Computed values

BaAg2ZrF8 (space group P2/m)
functional: r2SCAN meta-GGA
mean atomic volume: 16.2 Å3/atom